First-principles data

a-Al0.9B0.1O1.5 deposited on GaN by r2SCAN with hybrid band edges (remark: a learned potential made the glass; this method failed a lab check: barrier for electrons) -> conduction band discontinuity (barrier for electrons) 2.65 eV
LuMg (110) contact to Ca2Ga2O5 (010) by r2SCAN+rVV10 with HSE06 band edges (remark: this method failed a lab check: a barrier's change between two metals on one substrate) -> Schottky barrier height for electrons 0.274 eV, Schottky barrier height for holes 3.73 eV
Fm-3m Pb(100) on C2/c CaGa4O7(110) by r2SCAN+rVV10 with HSE06 band edges (remark: this method failed a lab check: a barrier's change between two metals on one substrate) -> Schottky barrier height for electrons 1.03 eV, Schottky barrier height for holes 3.45 eV
Pm-3m LuMg(100) on I-42m Cu2ZnGeSe4(001) by r2SCAN+rVV10 with HSE06 band edges (remark: this method failed a lab check: a barrier's change between two metals on one substrate) -> Schottky barrier height for electrons 0.304 eV, Schottky barrier height for holes 0.491 eV
Cd on CdS(0001) by r2SCAN with HSE06 band edges (remark: this method failed a lab check: a barrier's change between two contacts on one III–V crystal; this method failed a lab check: a barrier's change between two nitrides or other such compounds on Si or Ge) -> Schottky barrier height for electrons 0.341 eV, Schottky barrier height for holes 1.82 eV
Ga (100) contact to InSbS3 (001) by r2SCAN+rVV10 with HSE06 band edges (remark: this method failed a lab check: a barrier's change between two metals on one substrate) -> Schottky barrier height for electrons 0.0221 eV, Schottky barrier height for holes 2.13 eV
PdTe2/monolayer Sb2Te3 by r2SCAN+rVV10 with HSE06 band edges (remark: this method failed a lab check: a barrier's change between two contacts, against spectra) -> Schottky barrier height for electrons 0.0971 eV, Schottky barrier height for holes 0.637 eV
Fm-3m Pt(111) on Ama2 Sr2GeSe4(010) by r2SCAN+rVV10 with HSE06 band edges (remark: this method failed a lab check: a barrier's change between two metals on one substrate) -> Schottky barrier height for electrons 0.847 eV, Schottky barrier height for holes 1.79 eV
NiS (10-11) contact to Ba4As2O (101) by r2SCAN+rVV10 with HSE06 band edges (remark: this method failed a lab check: a barrier's change between two metals on one substrate) -> Schottky barrier height for electrons 0.603 eV, Schottky barrier height for holes 0.530 eV
monolayer WSe2 on PdBi2 by r2SCAN+rVV10 with HSE06 band edges (remark: this method failed a lab check: a barrier's change between two contacts, against spectra) -> Schottky barrier height for electrons 0.548 eV, Schottky barrier height for holes 1.20 eV
Pt (111) deposited on B-type pentoxide-structured Nb2O5 (110) by r2SCAN+rVV10 with HSE06 band edges -> Schottky barrier height for electrons 1.74 eV
hexagonal Co (10-10) contact to PrOI (001) by r2SCAN+rVV10 with HSE06 band edges (remark: this method failed a lab check: a barrier's change between two metals on one substrate; 4f levels left out) -> Schottky barrier height for electrons 1.05 eV, Schottky barrier height for holes 3.27 eV
Rh (001) deposited on TiO2 (001) (brookite type) by r2SCAN+rVV10 with HSE06 band edges -> Schottky barrier height for electrons 0.923 eV [expt.: Rh on TiO2 (rutile): Schottky barrier for electrons = 0 eV (n-type, in hydrogen atmosphere)]
Ti2InN (0001) contact to Cu3TaTe4 (110) by r2SCAN+rVV10 with HSE06 band edges (remark: this method failed a lab check: a barrier's change between two metals on one substrate) -> Schottky barrier height for electrons 0.590 eV, Schottky barrier height for holes 1.04 eV
Cmcm CaAg(001) on Fm-3m Mg2Ge(110), fit 3 by r2SCAN+rVV10 with HSE06 band edges (remark: this method failed a lab check: a barrier's change between two metals on one substrate) -> Schottky barrier height for electrons 0.101 eV, Schottky barrier height for holes 0.321 eV
Fm-3m Al(100) on P-43m Cu3NbS4(100) by r2SCAN+rVV10 with HSE06 band edges (remark: this method failed a lab check: a barrier's change between two metals on one substrate) -> Schottky barrier height for electrons 0.635 eV, Schottky barrier height for holes 1.94 eV